We ran TASK on r2SCAN+rVV10 geometries on a shorted capacitor of wurtzite AlN (0001) between Hf-ended HfN(111) electrodes (8 cation planes thick, rock-salt HfN strained to fit the film, abrupt single-domain model) (remark: not checked against measurements) and found that its electric field across the film thickness (negative when opposing the polarisation) is 9.9 MV/cm.
We ran LDA on r2SCAN+rVV10 geometries on a short-circuited SrRuO3/BaTiO3/SrRuO3 (001) capacitor with a tetragonal P4mm film and RuO2-terminated electrodes (17 cation planes thick, ending in BaO, cubic perovskite SrRuO3 strained to fit the film, abrupt single-domain model, with Ca in place of all the outermost cations at its top interface, polarized away from the top interface) (remark: not checked against measurements; sensitive to spin; a band edge is near the Fermi level in r2SCAN+rVV10, so carriers may spill into the film) and found that its electric field across the film thickness (negative when opposing the polarisation) is -2.2 MV/cm.
We ran LDA on r2SCAN+rVV10 geometries on WZ Al0.67Sc0.33N(0001) between (0001)-oriented hafnium plates with no voltage across them (thickness: 8 cation planes, alloy ordering: zigzag chains of the minority cation, electrodes: hcp Hf strained to the film, domain state: single) (remark: not checked against measurements; an interface reacted; a band edge is near the Fermi level in r2SCAN+rVV10, so carriers may spill into the film) and found that its electric field across the film thickness (negative when opposing the polarisation) is 3.8 MV/cm.
We ran LDA on r2SCAN+rVV10 geometries on WZ AlN(0001) between (0001)-oriented zirconium plates with no voltage across them (8 cation planes thick, hcp Zr strained to fit the film, single domain) (remark: not checked against measurements; an electrode reconstructed; an interface reacted) and found that its electric field across the film thickness (negative when opposing the polarisation) is 2.5 MV/cm.
We ran TASK on r2SCAN+rVV10 geometries on WZ Al0.67Sc0.33N(0001) between (0001)-oriented ruthenium plates with no voltage across them (film thickness 8 cation layers, ordered zigzag chains of the minor cation, hcp Ru constrained to the film's in-plane lattice, abrupt junctions, one domain) (remark: not checked against measurements) and found that its electric field across the film thickness (negative when opposing the polarisation) is 1.7 MV/cm.
We ran TASK on r2SCAN+rVV10 geometries on the Nb/o-ZrO2/Nb stack in short circuit ((001)-oriented Pca2_1 film, (110)-oriented metal) (ferroelectric thickness 8 cation layers, mismatch strain applied to the bcc Nb metal, abrupt junctions, one domain, P referred to centrosymmetric cubic fluorite) (remark: not checked against measurements) and found that its electric field across the film thickness (negative when opposing the polarisation) is -2.1 MV/cm.
When the Ru/o-Hf0.5Zr0.5O2/Ru stack in short circuit ((111)-oriented Pca2_1 film, (0001)-oriented metal) (6 cation planes thick, ordered alloy, hcp Ru strained to fit the film, abrupt single-domain model, polarization counted from cubic fluorite, with 1/2 O added and 1/2 H added for each outermost cation at its top interface, polarized toward the top interface) is calculated with LDA on r2SCAN+rVV10 geometries (remark: not checked against measurements; the film became distorted at an interface), the electric field across the film thickness (negative when opposing the polarisation) is 3.8 MV/cm.
When a short-circuited Cu(001)/PbTiO3(001)/Cu(001) capacitor with a tetragonal P4mm film (17 cation planes thick, ending in PbO, fcc Cu strained to fit the film, abrupt single-domain model) is calculated with RPBE on r2SCAN+rVV10 geometries (remark: not checked against measurements; the electrode is strained by up to 8.7%; a band edge is near the Fermi level in r2SCAN+rVV10, so carriers may spill into the film), the electric field across the film thickness (negative when opposing the polarisation) is -3.2 MV/cm.